DFT results

Br [I4/mmm]; rVV10; density of states N(E) averaged over approximately EF ± 0.2 eV: 0.463 states/eV per atom; ⟨vF⟩: 11.98 10⁵ m/s
TaSe2 [Fmm2], +2% biaxial strain in the (010) plane; rVV10; density of states N(E) averaged over approximately EF ± 0.2 eV: 0.902 states/eV per atom; ⟨vF⟩: 2.403 10⁵ m/s; strain energy: 10.69 meV/atom; mean in-plane stress (negative in compression): 3.558 GPa